Computed values

Crystal	System	Functional	Remark	Core-level Cu 2p3/2 binding energy (from the Fermi level, calibrated to one measured line) [eV]	Core-level Cu 2p3/2 binding-energy shift (relative to the substrate's own line) [eV]
bare Cu(111) surface	surface Cu atom (bonded to 9 Cu, and to C of the adsorbate; level with the adsorbate-free surface's top heavy atom; one of 3 alike) beside reacted W(CO)6 (split into C5O5W (on Cu) and CO (on Cu)), 1.14 nm⁻² coverage	RPBE ΔSCF on r²SCAN+rVV10 geometries	its lab check passed, but had no case like this; other products may be lower	933.01	0.20